Simulation summary

polar orthorhombic (Pca21) Hf0.5Zr0.5O2 with Te on 3.12% of the cation sites, stress-free, one quasi-random Zr16Hf15TeO64 cell by r2SCAN+rVV10 -> density 8.150 g/cm³, effective polar phonon frequency 305 cm-1
[Ga(NH$_{3}$)$_{3}$(H$_{2}$O)$_{3}$]³⁺ in aqueous solution, singlet octahedral complex by ωB97M-V/SMD//B3LYP-D4 with no outer waters -> HOMO energy -12.640 eV, LUMO energy (may be a diffuse state) 0.160 eV, continuum solvation energy -1901.4 kJ/mol, dipole moment (about the center of mass) 1.83 D
adsorbed HBr on the clean p(2×2)-reconstructed Si$_{0.5}$Ge$_{0.5}$(100) surface with buckled dimers, coverage 0.82 per nm², reacted: split into Br (on Si) and H (on Ge), 1 Br-H bond opened by ωB97M-V//r2SCAN+rVV10 (remark: the same calculation in r2SCAN+rVV10 missed its lab check; one random arrangement of the alloy; other products may be lower) -> reactive adsorption energy from the gas (negative if exothermic) -2.64 eV
gaseous ReO(OMe)⁺, quartet, cation of: methoxooxorhenium by ωB97X-D3(BJ) -> shortest Re-O distance (center to ligand) 1.657 Å, longest Re-O distance (center to ligand) 1.792 Å, O-Re-O angle 141 degrees
charge-compensated In-doped tetragonal Hf$_{0.5}$Zr$_{0.5}$O$_{2}$ (P42/nmc) with In on 12.5% of cation sites and vacancies on 3.12% of O sites, zero pressure, one Hf$_{14}$Zr$_{14}$In$_{4}$O$_{62}$ SQS by HSE06 on r2SCAN+rVV10 geometries (remark: not checked against measurements) -> highest filled level relative to the polar Pca21 phase's (aligned at the anions) -0.07 eV, lowest empty level relative to the polar Pca21 phase's (aligned at the anions) 0.01 eV
rhombohedral BaTiO$_{3}$, In-for-Ba substitution (In$_{\mathrm{Ba}}$), at the chemical-potential limit giving the lowest formation energy, Δμ(In) = -0.02 eV, Δμ(Ba) = -3.82 eV (elemental references) by r2SCAN with HSE06 band edges (remark: not checked against measurements) -> formation energy with Fermi level at valence band top (charge +1) -0.90 eV, formation energy with Fermi level at valence band top (charge 0) 1.71 eV, formation energy with Fermi level at valence band top (charge -1) 4.57 eV, formation energy with Fermi level in mid gap 1.08 eV
near-interface N dangling-bond defect (N bonded to two Si) with additional H in Si$_{3}$N$_{4}$/Si(001), within non-crystalline Si$_{3}$N$_{4}$, 1.4 Å from interface no. 2 by r2SCAN (remark: one site in one model; shallow levels aren't counted; a lower structure may be missing) -> stable charge across the gap of Si 0.00 e
sublimation 1/4 Cu4(C3F5O2)4(s) → CuC3F5O2(g) (C3F5O2 has SMILES O=C([O-])C(F)(F)C(F)(F)F), P-1 molecular crystal, primitive cell of 2 formula units, disorder represented by an ordered model by rev-vdW-DF2 (remark: this method missed its lab check on differences between like compounds; the crystal's bond lengths may be wrong, to judge by measurements; this functional's sublimation energies depend on the pseudopotentials) -> static sublimation energy (no vibrations) 258.3 kJ/mol, sublimation enthalpy at 298 K 251.1 kJ/mol
the reaction IrH(PF3)3* → IrH(PF3)2* + PF3* on Ir(111) by optB88-vdW//rev-vdW-DF2 (remark: this method puts whole depositions too far uphill) -> reaction energy (each species adsorbed separately) -0.53 eV
rock-salt MgO supercell with 2 of its 16 Mg atoms replaced by Be, single quasi-random supercell, zero stress by PBEsol (remark: not checked against measurements) -> energy relative to 0.875 rock-salt MgO + 0.125 wurtzite BeO 176.8 meV per formula unit
AlN (space group P63mc), ordered alloy with Sc on 1 of 6 Al sites, wurtzite structure, neutral Al5ScN6 cell of symmetry P31m, in shear on (10-10) along [-12-10], other stresses relaxed by r2SCAN -> volume change (at 1.4% shear strain) 0.0 %, volume change (at 3.5% shear strain) 0.0 %, volume change (at 7% shear strain) -0.2 %, volume change (at 10.5% shear strain) -0.4 %, volume change (at 14% shear strain) -0.8 %, volume change (at 17.5% shear strain) -1.4 %
surface-hydroxylated (0001) α-Al$_{2}$O$_{3}$ (areal density of bridging OH = 15.3 nm⁻²), Hf atom (bonded to 4 F, and to 3 O of the surface) of intact adsorbed HfF4, areal coverage of 0.73 per square nanometer by r2SCAN on r2SCAN+rVV10 geometries -> Bader charge of Hf (ground state) 2.75 e, Bader charge of Hf (with the core hole, counting its charge) 2.98 e, adsorbate's gain of Bader electrons with the core hole (which overstates the charge transfer) 0.29
amorphous oxide of In and Zn in the atomic ratio 1:2, O atom (of a hydroxyl; neighbours Zn at 1.99 Å (which has 4 O), Zn at 2.04 Å (4 O), Zn at 2.06 Å (4 O); H at 0.969 Å; 0.97 Å from the defect) at interstitial H (charge -1; as a hydroxyl; nearest metals Zn at 2.5 Å, Zn at 2.5 Å, In at 2.5 Å, Zn at 2.6 Å and Zn at 2.8 Å) by r2SCAN (remark: such values missed their lab check; a learned potential made the glass; metals trap two of the electrons, and in HSE06 such forms are almost never as stable as charge +1) -> quadrupole coupling C_Q of ¹⁷O -6.55 MHz, field-gradient asymmetry η 0.61
hydroxylated monoclinic ZrO$_{2}$(-111) with 4.5 bridging OH nm⁻², MoCl5 adsorbed on a full inhibitor layer of acetylacetone (enol) (bound by Hacac + OH* → C5H7O2* + H2O; 3.0 per nm²), less one molecule per cell,, surface cell area 1.33 nm² by transition-state theory on optB88-vdW//r2SCAN+rVV10 (remark: not checked against measurements; the reference layer relaxed to a lower form; with estimated vibrations) -> Arrhenius activation energy of molecular desorption (400 °C) 0.78 eV, log10 of the rate constant of molecular desorption in s⁻¹ (250 °C) 9.0, log10 of the rate constant of molecular desorption in s⁻¹ (400 °C) 10.7, log10 of the rate constant of molecular desorption in s⁻¹ (550 °C) 11.8
gas-phase dissociative ionization e⁻ + Mo(NtBu)2Me → Mo(NtBu)2 + CH3⁺ + 2 e⁻ by ωB97M-V//ωB97X-D3(BJ) (remark: not checked against measurements; a ground state's spin is unsure) -> thermochemical threshold energy at 0 K 12.69 eV
gas-phase dissociative electron attachment e⁻ + In(allyl)Me2 → InMe2 + allyl⁻ by PBE0-D3(BJ)//ωB97X-D3(BJ) (remark: not checked against measurements) -> thermochemical threshold energy at 0 K 1.55 eV